Calculated properties

[r2SCAN+rVV10] bare InAs(110), Cl atom (in Cl3Hf; bonded to Hf; Cl-Hf 2.29 Å) of the adsorbed product of the step HfCl4 → HfCl3* + Cl*, coverage 0.64 per nm² (remark: the product may have lower forms): height above the adsorbate-free surface's top heavy atom = 3.5 Å
[r2SCAN-D4/SMD//B3LYP-D4 with no outer waters] aqueous conversion of [WF2(OH)2(H2O)2] (distorted octahedral, triplet) to [WOF2(H2O)3] (octahedral, singlet), balanced with H2O(l) (remark: not checked against measurements): standard Gibbs energy change at 25 °C = 68.9 kJ/mol